Computed values

DFT-HSE06 run on Cs2RbK3Br6 (C2/m) finished: calculated band gap = 5.54 eV
DFT-r2SCAN run on HfGeS (I4/mmm, #139) finished: formation energy = -1.10 eV/atom
r2SCAN+rVV10 run on lanthanum ditelluride (P4/nmm, #129) finished: mean interband ε2 from 800 to 2500 nm = 1.3
r2SCAN+rVV10 run on Rb6MgBr8 (Fm-3m, #225) finished: mean Bader charge (Rb) = 0.84 e, mean Bader charge (Mg) = 1.72 e, mean Bader charge (Br) = -0.85 e
r2SCAN+rVV10 run on BiCuTe2 (Pnma, #62) finished: mean Bader charge (Bi) = 0.67 e, mean Bader charge (Cu) = 0.21 e, mean Bader charge (Te) = -0.44 e
DFT-r2SCAN run on Ba5Ga5As (P-6m2, #187) finished: permittivity at 633 nm (ε1) = 0.60, permittivity at 633 nm (ε2) = 19
r2SCAN+rVV10 run on Fr2SiAs2 (Ibam) finished: quadrupole coupling size (As) = 123 MHz, highest NQR line (As) = 70.5 MHz
DFT-r2SCAN run on ScHfGa2 (P4/mmm) finished: field gradient Vzz (Sc) = 0.12 ×10²¹ V/m², field gradient's asymmetry (Sc) = 0.00, quadrupole coupling size (Sc) = 0.655 MHz, highest NQR line (Sc) = 0.140 MHz, field gradient Vzz (Hf) = 11.0 ×10²¹ V/m², field gradient's asymmetry (Hf) = 0.00
r2SCAN+rVV10 shifted to the HSE06 gap run on C4H7LiO2 (P2_1/c, #14) finished: refractive index at long wavelengths = 1.53, electronic permittivity = 2.33, refractive index at 589 nm = 1.54, birefringence at long wavelengths = 0.078, birefringence at 589 nm = 0.083, Abbe number = 67
DFT-r2SCAN run on La2Pd4AuGe3 (P-4m2, #115) finished: width of hyperbolic range = 0.00 eV, mean interband ε2 from 800 to 2500 nm = 35
DFT-HSE06 run on AlTaS4 (P2/m) finished: calculated least direct gap = 0.57 eV, calculated band gap with spin-orbit coupling = 0.54 eV, calculated least direct gap with spin-orbit coupling = 0.54 eV
DFT-r2SCAN run on Y2PdSi2 (C2/m, #12) finished: magnetisation = 0.072 T, spin polarisation at Fermi level = 22 %